{"formula": "CdLi₂SiSe₄", "sg": "#82", "xc": "vdW-DF-cx", "remark": "without LO-TO splitting", "ω_max(Γ) [cm⁻¹]": 415}
{"formula": "In₃AlAs₂Bi₂", "sg": "#156", "xc": "DFT-PBEsol", "remark": "without LO-TO splitting", "ω_max(Γ) [cm⁻¹]": 312}
{"formula": "FeAsF₆", "sg": "#148", "xc": "DFT (r2SCAN)", "remark": "not the ground state; without LO-TO splitting", "ω_max(Γ) [cm⁻¹]": 555}
{"formula": "Ta₂Si", "sg": "#140", "case": "(001) in-plane biaxial strain of -1.5%", "xc": "DFT-PBEsol", "remark": "without LO-TO splitting", "ω_max(Γ) [cm⁻¹]": 436}
{"formula": "Mg4BeSe2Te3", "sg": "Imm2", "xc": "hybrid DFT (HSE06)", "remark": "without LO-TO splitting", "ω_max(Γ) [cm⁻¹]": 457}
{"formula": "Y2SiTe", "sg": "I41/amd", "xc": "DFT-PBEsol", "remark": "without LO-TO splitting", "ω_max(Γ) [cm⁻¹]": 293}
{"formula": "CdCaSrAsSb", "sg": "#36", "case": "ε = +2% along [100], all other strain components zero", "xc": "DFT (r2SCAN)", "remark": "without LO-TO splitting", "ω_max(Γ) [cm⁻¹]": 212}
{"formula": "NaCs₃Fr₂H₆", "sg": "#8", "xc": "DFT-PBEsol", "remark": "without LO-TO splitting", "ω_max(Γ) [cm⁻¹]": 756}
{"formula": "Ba2Cu3S5", "sg": "Cmmm", "case": "+3% biaxial strain in the (001) plane, other dimensions held", "xc": "DFT-PBEsol", "remark": "without LO-TO splitting", "ω_max(Γ) [cm⁻¹]": 333}
{"formula": "Al₅Ag", "sg": "#47", "xc": "PET-OMat-S (machine-learned potential)", "remark": "without LO-TO splitting", "ω_max(Γ) [cm⁻¹]": 302}
{"formula": "LiYPdPb", "sg": "F-43m", "xc": "SevenNet-0 (machine-learned potential)", "remark": "without LO-TO splitting", "ω_max(Γ) [cm⁻¹]": 277}
{"formula": "Sn₃Ag₂Sr", "sg": "#191", "xc": "DFT (r2SCAN)", "remark": "without LO-TO splitting", "ω_max(Γ) [cm⁻¹]": 159}
{"formula": "AlCd₂AgTe₄", "sg": "#121", "case": "(001) in-plane biaxial strain of +3%", "xc": "DFT (LDA)", "remark": "without LO-TO splitting", "ω_max(Γ) [cm⁻¹]": 300}
{"formula": "SnZn₂Cs₄Si", "sg": "#38", "xc": "DFT (r2SCAN)", "remark": "without LO-TO splitting", "ω_max(Γ) [cm⁻¹]": 336}
{"formula": "Ga₃InN₃As", "sg": "#8", "case": "+3% biaxial strain in (010), no Poisson relaxation", "xc": "DFT-PBEsol", "remark": "without LO-TO splitting", "ω_max(Γ) [cm⁻¹]": 546}
{"formula": "RuMnSrP₂", "sg": "#119", "xc": "DFT-PBEsol", "remark": "not the ground state; without LO-TO splitting", "ω_max(Γ) [cm⁻¹]": 414}